Simulation summary

When monoclinic Ir6RuMnNb4 (C2/m) is calculated with vdW-DF, the total magnetic moment per atom is 0.14 μB/atom. When the (1 0 0) facet of monoclinic CoBa2B2O6 (C2/m) (8.3 Å thick layer) is calculated with PBEsol (remark: not the ground state), the total magnetic moment per atom is 0.27 μB/atom. We ran BEEF-vdW on a (100) film of VRh8 (about 8 Å thick ({110} on the underlying cubic axes), with Ni for the outermost Rh) and found that its total magnetic moment per atom is 0.18 μB/atom. We ran HSE06 on the (0 1 0) facet of orthorhombic FeMnGe (Pmmn) (7.5 Å thick layer) and found that its total magnetic moment per atom is 2.26 μB/atom.